Within r²SCAN-L, substitutional tungsten on the antimony site (W_{Sb}) in tetragonal Li₃SbS₄ in I4̄2m (substitution level 1/8) (remark: doubtful: it includes the strain energy of another functional's geometry) is found to have a substitutional energy of -0.6 eV.
Sn substituting for In (site 2 of 2) in In2GaAl3P6 in Pm (1 in 4) was studied in r²SCAN, where its substitutional energy equals 1.5 eV.
Substitutional oxygen on the sulfur site (O_{S}) (site 1 of 2) in trigonal Zr₄S₂Se₅Te in P3m1 (substitution level 1/6) was studied in PBEsol (remark: doubtful: it includes the strain energy of another functional's geometry), where its substitutional energy equals -2.3 eV.
Within r²SCAN-L, substitutional aluminum on the cadmium site (Al_{Cd}) (next to 4 S) in monoclinic Pb₃Cd₃S₄Se₂ in Cm (substitution level 1/9) (remark: doubtful: it includes the strain energy of another functional's geometry) is found to have a substitutional energy of -0.4 eV.
Within r²SCAN, substitutional sodium on the tantalum site (Na_{Ta}) in L12 TaRh₃ (substitution level 1/8) is found to have a substitutional energy of 3.6 eV.
Substitutional chlorine on the sulfur site (Cl_{S}) (site 1 of 6) in monoclinic TaMoS₃Te in Pm (substitution level 1/12) was studied in optB88-vdW, where its substitutional energy equals 0.6 eV.
Within PBEsol, substitutional germanium on the indium site (Ge_{In}) (site 1 of 4) in orthorhombic ordered InP₀.₈₇₅As₀.₁₂₅ in Pmmm (substitution level 1/16) is found to have a substitutional energy of 0.2 eV.
Zn substituting for Pd (next to 2 In and 10 Pd) in Pd5In in R32 (1 in 20) was studied in r²SCAN+rVV10, where its substitutional energy equals -0.8 eV.
Sn substituting for Al (6-fold site) in Y3Ag2Al7 in C2/m (1 in 21) was studied in HSE06 (remark: doubtful: it includes the strain energy of another functional's geometry), where its substitutional energy equals 0.4 eV.
Within HSE06, substitutional gallium on the indium site (Ga_{In}) (site 3 of 5) in triclinic In₅AlN₅As in P1 (substitution level 1/10) (remark: doubtful: it includes the strain energy of another functional's geometry) is found to have a substitutional energy of -0.2 eV.
Within TM, substitutional hafnium on the titanium site (Hf_{Ti}) (site 2 of 2) in Th2S3-type Ti₂O₃ in Pnma (substitution level 1/16) (remark: doubtful: it includes the strain energy of another functional's geometry) is found to have a substitutional energy of -0.6 eV.
Substitutional bromine on the sulfur site (Br_{S}) (next to 1 Ge) in orthorhombic Ag₂GeS₃ in Cmc2₁ (substitution level 1/24) was studied in r²SCAN+SOC (remark: doubtful: it includes the strain energy of another functional's geometry), where its substitutional energy equals 0.5 eV.
Within LDA, substitutional tantalum on the titanium site (Ta_{Ti}) in hexagonal Ca₂TiIr₃ in P6₃/mmc (substitution level 1/6) (remark: doubtful: it includes the strain energy of another functional's geometry) is found to have a substitutional energy of 0.4 eV.
Within HSE06, Ge substituting for Sb in SrCu2SnSb2 in P-3m1 (1 in 8) is found to have a substitutional energy of 0.9 eV.
Substitutional arsenic on the sulfur site (As_{S}) in monoclinic ordered HfS₀.₅Se₁.₅ in P2/m (substitution level 1/4) was studied in r²SCAN+D3(BJ), where its substitutional energy equals 2.8 eV.
Nb substituting for Hf in HfCoSi in Pnma (1 in 8) was studied in PET-OMat-S (machine-learned potential), where its substitutional energy equals 0.5 eV.